Simulation summary

When wurtzite AlN with Mg on 16.7% of the cation sites and Hf on 16.7% of the cation sites ((0001) film at +2% biaxial strain, one quasi-random Al32Mg8Hf8N48 cell, uniform polarization reversal through the layered hexagonal structure) is calculated with r2SCAN+rVV10, the cell volume per cation at the saddle point is 20.83 Å3, the c/a at the transition state is 1.338 and the calculated E_g (at the transition state) is 1.27 eV.
When an O atom (bonded to 1 In and 3 Zn; 2.56 Å from the defect) at an O vacancy (charge 0; the missing O was bonded to 3 In and 1 Zn; nearest metals In at 2.2 Å, In at 2.3 Å, Zn at 2.4 Å, Zn at 3.2 Å and Zn at 3.2 Å) in amorphous In-Ga-Zn-O (In:Ga:Zn = 2:1:3) is calculated with DFT-r2SCAN (remark: not checked against measurements; a learned potential made the glass; it may ionize in a larger cell; includes a lasting rearrangement of the glass; with the core hole its sign may differ), the initial-state chemical shift of the O 1s binding energy from its mean in the defect-free film is 0.50 eV and the initial-state oxygen 1s core-electron binding energy minus that of the same atom without the defect is 0.03 eV.
When an O atom (bonded to 3 In and 1 Ga; 2.60 Å from the defect) at an O vacancy holding two H (charge +2; as one H on metal and a hydroxyl; the missing O was bonded to 2 In and 2 Ga; nearest metals Ga at 1.9 Å, In at 2.2 Å, In at 2.3 Å, Ga at 3.3 Å and Ga at 3.5 Å) in a-In-Ga-O (cation ratio In:Ga = 2:1) is calculated with DFT-r2SCAN (remark: such values missed their lab check; a learned potential made the glass), the ¹⁷O quadrupole coupling C_Q (eQV_zz/h) is -2.75 MHz and the EFG tensor asymmetry is 0.36.
When CH3* on Rh(211) at an EtCp precoverage of 1.7 nm⁻² (slab area 1.78 × 10⁻¹⁴ cm² per cell) is calculated with optB88-vdW//rev-vdW-DF2 (remark: the same calculation in rev-vdW-DF2 missed its lab check on clean surfaces; the clean surface's cell may differ in width), the ΔΔE_ads vs. clean surface (positive = weaker binding) is 0.02 eV.
We ran r2SCAN ΔSCF on r2SCAN+rVV10 geometries on an O atom (in CH3AlClO3; bonded to 2 O; accepting an H bond from O) of the adsorbed product of the step O-AlMeCl* + O3 → O-AlCl(OOOMe)* (earlier: AlMe2Cl monomer binds at O-H and loses Me as CH4) on hydroxylated α-Al2O3(0001) (15.3 bridging OH/nm²) (adsorption density 0.73 nm⁻²) (remark: not checked against measurements; the product may have lower forms) and found that its initial-state part of the O 1s shift (relative to O bonded to 2 O in gaseous O3) is -6.07 eV.
When a complex of the N vacancy and interstitial H in BN (F-43m, #216) (charge +2, C3v symmetry, local vibrational mode: the only one) is calculated with HSE06 at r2SCAN's lattice (remark: the H fills the vacancy; may lie within the host's longitudinal optical band), the vibrational wavenumber in the harmonic approximation using a cell with 96 sites and a single k point is 1380 cm-1.
When (110) cleavage of BaTiO3 (P4mm, #99) (tetragonal perovskite structure, a cut that shares one atomic plane's atoms between the two sides, with O outermost on both sides, reconstructed in a cell of 6.96 × 6.96 Å at 107°) is calculated with DFT-r2SCAN (remark: not checked against measurements; in r2SCAN the structure is unstable, or nearly so, even before it's strained; may depend on the slab's thickness), the relaxed work of separation W_sep for the lowest-energy structure found with r2SCAN (both surfaces combined) is 2.28 J m-2.
We ran r2SCAN+rVV10 on α-In2Se3-type monolayer GaInSe3 (Se-Ga-Se-In-Se, bottom to top) (the polar form is the one with its fourfold metal below, lowest form kept from a search in a 1×1 cell, on the polar form's lattice, space group P3m1) (remark: not checked against measurements; only roughly relaxed, and may have returned to the polar or another known form) and found that its total energy referenced to the polar state is 6.00 meV per 5-atom cell, its unsigned electrostatic potential step across it is 1.37 V and its thickness d (outermost atomic plane to outermost atomic plane) is 6.47 Å.